Calculated properties

rev-vdW-DF2 run on (CH3)3CNH2(ads) on Rh(111) (1.9 CH3C5H4/nm² preadsorbed), A = 1.57 nm² finished: minimum adsorbate–surface N–Rh distance = 2.18 angstrom, d_max(C-C) within the adsorbate = 1.54 angstrom, intra-adsorbate C–N bond length = 1.50 angstrom
LAK on r2SCAN geometries run on amorphous In-Ga-Zn oxide (In:Ga:Zn = 1:2:1), Zn atom (bonded to 4 O; 3.97 Å from the defect) at an O vacancy (charge 0; the missing O was bonded to 2 Ga and 1 Zn; nearest metals Zn at 1.6 Å, Ga at 1.7 Å, Ga at 2.3 Å, Ga at 2.8 Å and Zn at 3.7 Å) (remark: such values missed their lab check; a learned potential made the glass) finished: ⁶⁷Zn quadrupole coupling constant (C_Q) = 19.7 MHz
r2SCAN ΔSCF on r2SCAN+rVV10 geometries run on clean (111) surface of Cu2O, surface Cu atom (bonded to O, and to F of the adsorbate; 0.7 Å below the adsorbate-free surface's top heavy atom) beside reacted HF (split into F (on Cu) and H (on O)), areal coverage of 0.81 per square nanometer (remark: its lab check passed, but had no case like this; another termination may be more stable; the surface is metastable, as it has a lower form; includes a rearrangement of the slab; other products may be lower; less sure for a transition metal in a compound) finished: ΔEB(Cu 2p3/2) relative to the substrate line = -0.04 eV, initial-state Cu 2p3/2 chemical shift referenced to the substrate signal = -0.23 eV, screening component of the substrate-referenced copper 2p3/2 binding-energy shift = 0.19 eV
PBEsol run on cobalt metal (Co) [Fm-3m, cubic], pure shear stress on the (111) plane in the [11-2] direction finished: lowest Christoffel eigenvalue ρv² over all propagation directions at 7% shear strain = 45.6 GPa
rev-vdW-DF2//r2SCAN+rVV10 run on Cl-terminated Ge(110), neutral Al atom on Ge's site, surface supercell of 1.36 nm² (remark: r2SCAN+rVV10 missed its lab check; includes a rearrangement of the surface; includes the strain of a crowded layer) finished: E_seg, sixth layer → top layer, with the top-site Cl released as ½ Cl2 gas (negative = favourable) = 0.65 eV
HISS run on near-interface V_Ga at Al2SiO5/GaN(0001), 0.8 Å into the GaN from interface 1, the Ga face, (0001), of GaN against Al2SiO5, at a site bonded to 3 N + 1 O, Fermi level at the VBM of GaN, against α-Ga (remark: one site in one model; the defect moves or rebonds away from this site; includes a wider rearrangement of the stack; not converged with the cell's size; a hybrid's energy for a metal is a doubtful reference; not checked against measurements) finished: E_form(q = +4) = 2.18 eV, E_form(q = +3) = 2.77 eV, E_form(q = +2) = 4.56 eV
LAK on r2SCAN geometries run on a-Ga2O3, O atom (bonded to 3 Ga; 3.89 Å from the defect) at an O vacancy holding one H (charge +1; as H on metal; the missing O was bonded to 3 Ga; nearest metals Ga at 2.0 Å, Ga at 2.0 Å, Ga at 2.2 Å, Ga at 3.1 Å and Ga at 3.3 Å) (remark: such values missed their lab check; a learned potential made the glass) finished: C_Q (e²qQ/h) of ¹⁷O = 6.12 MHz
r2SCAN-D4/SMD//B3LYP-D4 run on Si–N bond-breaking reaction between H3PO4 and Si(NH2)2(OH)-NHSiH3 (silicon nitride in the cluster approximation) under aqueous conditions, 1 extra explicit H2O, etchant concentration 1 mol/L, stepwise via adduct (remark: this method missed its lab check) finished: ΔG(separated reactants → reactant complex) at 25 °C = -33.1 kJ/mol, Gibbs free energy of the first intermediate (adduct) relative to the separated reactants at 25 °C = -72.4 kJ/mol, G(TS2, 2 H transfers) − G(separated reactants) at 25 °C = -46.5 kJ/mol, ΔG of the second intermediate vs. separated reactants (adduct, 25 °C) = -51.6 kJ/mol, Gibbs energy ΔG of transition state 3 (hydrogen transfer step) with respect to infinitely separated reactants at 25 °C = -39.6 kJ/mol, Gibbs free energy of the third intermediate (adduct) relative to the separated reactants at 25 °C = -53.5 kJ/mol
PW6B95-D3(BJ)//ωB97X-D3(BJ) run on the gas-phase protolysis Rh(MeCp)(chd) + CH3SH → Rh(CH3S)(chd) + MeCpH, MeCpH: 1-methylcyclopentadiene, chd: 1,3-cyclohexadiene (remark: the same calculation in ωB97M-V missed its lab check on transition metals' reaction enthalpies) finished: reaction enthalpy ΔHr (298 K) = 121.2 kJ/mol
PBEsol run on calcium and hafnium co-doped Al0.75Sc0.25N, rocksalt phase, at 4.17% and 4.17% of the cation sites, respectively, fully relaxed, single Al32Sc12Hf2Ca2N48 SQS (remark: the same calculation in r2SCAN+rVV10 missed its lab check) finished: energy relative to the wurtzite-type (B4) structure = 65.0 meV per formula unit
r²SCAN run on 2H-moly disulfide, Ta incorporated on the Mo sublattice neighboring a H interstitial defect, 2H polytype, at the measured lattice, charge 0, C2v symmetry, local vibrational mode: the 3rd highest of 4 finished: harmonic frequency shift on replacing the defect's hydrogen with deuterium = -195.8 cm⁻¹, harmonic H/D frequency ratio with the defect's H replaced by D = 1.375
r²SCAN run on amorphous 10:1:1 indium-gallium-zinc oxide, In atom (bonded to 6 O; 3.85 Å from the defect) (the higher in shift of 2 such) at an O vacancy (charge +2; the missing O was bonded to 2 In and 1 Zn; nearest metals Zn at 1.7 Å, In at 2.5 Å, In at 2.6 Å, In at 3.4 Å and In at 3.5 Å) (remark: not checked against measurements; a learned potential made the glass; without the cell's charged background, about 0.2 eV higher per unit of positive charge; with the core hole its sign may differ) finished: In 1s binding energy shift in the initial-state approximation, relative to the In mean in the pristine film = 0.23 eV, initial-state In 1s core-level binding energy shift relative to the same atom in the defect-free structure = 0.03 eV
r2SCAN+rVV10 on rescaled rev-vdW-DF2 geometries run on subsurface interstitial O under the N-terminated ε-TaN(10-11) surface, the most weakly bound atom of an adsorbed layer of 4.8 O atoms/nm² (4 per cell), with the others left on the surface, most stable site 2.15 to 4.3 Å deep (remark: the same calculation in rev-vdW-DF2 missed its lab check on pure metals) finished: ΔE vs. O(ads) = 1.21 eV
r²SCAN run on amorphous 1:3:6 indium-gallium-zinc oxide, Zn atom (bonded to 4 O; 3.07 Å from the defect) at interstitial H (charge +1; as a hydroxyl; nearest metals Zn at 2.3 Å, Zn at 2.4 Å, Ga at 2.5 Å, Zn at 2.6 Å and Ga at 2.7 Å) (remark: such values missed their lab check; a learned potential made the glass) finished: ⁶⁷Zn quadrupole coupling constant (C_Q) = -15.6 MHz, electric-field-gradient (EFG) asymmetry η = 0.64
rev-vdW-DF2 run on NH2 adsorbed on Ir(211) precovered with hexafluoroacetylacetonate at 1.6 per nm², 1.82 nm² cell, hfac: hexafluoroacetylacetonate (remark: this method missed its lab check on clean surfaces; the clean surface's cell may differ in width) finished: weakening of adsorption relative to the clean surface (positive if weaker) = -0.08 eV
DD-RSH-CAM run on InAl3As4 [P-43m, cubic], Cu incorporated on the Al sublattice, ordered alloy finished: nearest-neighbour Cu–As distance, charge state 0 = 2.43 angstrom, displacement of Cu from the lattice site in charge state 0 = 0.09 angstrom, nearest-neighbour Cu–As distance, charge state -1 = 2.48 angstrom, displacement of Cu from the lattice site in charge state -1 = 0.01 angstrom, nearest-neighbour Cu–As distance, charge state -2 = 2.42 angstrom, displacement of Cu from the lattice site in charge state -2 = 0.01 angstrom
HSE06 run on monoclinic zirconium(IV) oxide [P2_1/c, monoclinic], Cl incorporated on the O sublattice neighboring Sc incorporated on the Zr sublattice, charge +1, spin 1/2, on the O site with 3 Zr at a mean 2.09 Å, about C1 symmetry, nucleus: Cl with 3 O at 2.40 to 2.73 Å, 1 Sc at 2.41 Å and 3 Zr at 2.54 to 3.09 Å, part of the defect, 2.4 Å from the atom with the most spin (remark: this charge is never the stable one; the isotropic part lacks core polarization; in a test radical the isotropic part was over 25% off the all-electron value) finished: smallest-magnitude principal component of A(³⁵Cl) = 43.3 MHz, ³⁵Cl A-tensor eigenvalue with the middle absolute value = 43.4 MHz, largest-magnitude principal value of the ³⁵Cl hyperfine tensor = 112 MHz
HSE06 run on zircon-type hafnium(IV) silicate, Sc incorporated on the Hf sublattice, charge 0, spin 1/2, about C1 symmetry, nucleus: O with 1 Si at 1.61 Å and 2 Hf at 2.12 to 2.26 Å, 2.63 Å from the atom with the most spin (remark: a lower, rearranged state exists) finished: PAW-sphere p spin population of the atom = 0.035 electrons
HISS run on indium gallium zinc oxide (InGaZnO4) [P2/m, monoclinic], Sn incorporated on the Ga sublattice neighboring a Ga vacancy defect, cation-ordered structure, total magnetic moment 1 μB for q = +1 and 2 μB for q = 0, metastable configuration at q = +1 (remark: may be a broken-symmetry spin state; one charge is never the lowest (negative U); the spin is unsure) finished: offset ΔQ of the potential energy curve minima for charge states +1 and 0 = 3.05 amu^½ Å, largest shift in atomic position between the relaxed +1 and 0 charge states = 0.16 angstrom
optB86b-vdW on r2SCAN geometries run on RuSi [Pm-3m], dissolved Pd, rich limits set by the pure elements or spontaneous vacancies, ignoring other compounds (remark: the same calculation in r2SCAN missed its lab check; may not be converged with the cell's size; this route is in doubt) finished: activation energy for Ru-vacancy-mediated diffusion at equilibrium under Ru-rich conditions, referenced to the most stable site = 4.65 eV, equilibrium activation energy Q for diffusion via Si vacancies in the Ru-rich limit, measured from its lowest-energy site = 3.17 eV, equilibrium activation energy Q for diffusion via Ru vacancies in the Si-rich limit, measured from its lowest-energy site = 4.05 eV, activation energy for Si-vacancy-mediated diffusion at equilibrium under Si-rich conditions, referenced to the most stable site = 4.98 eV
RPBE//rev-vdW-DF2 run on the reaction CH2CCH2* → CH2CCH* + H* on Mo/Si-terminated tetragonal MoSi2(110) (remark: not checked against measurements) finished: reaction energy for separately adsorbed reactants and products = 0.19 eV
harmonic transition-state theory on rev-vdW-DF2 run on the reaction HCOOH* → HCO* + OH* on Mo(321) precovered with 3.0 (CH3)3CN per nm², 1.67 nm² cell (remark: this method missed its lab check on clean surfaces' barriers; the layer has a lower arrangement that the search missed; counts from the reactant's rearranged layer; the top may be too high, as its layer is in a higher form than the reactant's; the search may have missed a lower arrangement of the layer; any barrier to entering the layer is left out) finished: log10 of the reactive uptake coefficient at 300 °C, excluding site blocking by the layer = 0.0
DD-PBE0 on HSE06 geometries run on 4H-carborundum [P6_3mc, hexagonal], B incorporated on the C sublattice neighboring Cl incorporated on the C sublattice, 4H polytype, charge +1, spin 1/2, on the hexagonal site of C and the quasi-cubic site of C, about Cs symmetry, nucleus: Cl with 4 Si at 2.24 to 2.49 Å, part of the defect, 2.49 Å from the atom with the most spin finished: ³⁵Cl NQCC = 11.9 MHz, Voronoi spin population of the atom = 0.016 electrons
ωB97M-V/SMD//B3LYP-D4 run on wet-etch step in which HF in water breaks the Hf-O bond of the HfO2 cluster model Hf(OH)3-OHf(OH)3, 1 further explicit water, [etchant] = 1 M, path with the metal binding the incoming group first (remark: this method missed its lab check; includes the metal's uptake of water; the metal may hold too few waters; forms with a further bridge, which can be much lower, were left out) finished: ΔEel(separated reactants → reactant complex) = -76.1 kJ/mol, TS1 electronic energy relative to infinitely separated reactants (Hf-F bond forming, H transferring) = -71.5 kJ/mol, electronic energy ΔE of intermediate 1 (bond unbroken, new ligand other than H₂O on the metal centre) with respect to the free reactants = -153.9 kJ/mol, electronic energy ΔE of the second TS (transfer of H) measured from the separated reactants = -82.0 kJ/mol, electronic energy change from separated reactants to the second intermediate, in which the metal has gained a ligand other than water and the bond is still intact = -149.3 kJ/mol, ΔEel of the Hf–O bond-breaking transition state TS3 vs. separated reactants = -87.1 kJ/mol